DFT results

According to DFT (r2SCAN), the (100) surface plane of monoclinic O2 Si1 (#15) (outermost layer SiO, subsurface O) has a Δz of surface Si (positive away from the slab center) of -0.75 Å and a Δz of surface O (positive away from the slab center) of 0.32 Å.

At the DFT (r2SCAN) level, the (001) surface plane of orthorhombic Sr5Zr3F22 (strontium zirconium fluoride) (#18) (outermost layer Sr, subsurface Sr and 2 F) shows a Δz of surface Sr (positive away from the slab center) of -0.70 Å.

According to DFT (r2SCAN), the (010) surface plane of orthorhombic Au2O3 (gold oxide) (#43) (outermost layer O, subsurface Au) has a Δz of surface O (positive away from the slab center) of -0.07 Å.

At the r2SCAN+rVV10 level, the (001) surface plane of orthorhombic GeS (#62) (outermost layer S, subsurface Ge) shows a Δz of surface S (positive away from the slab center) of 0.47 Å.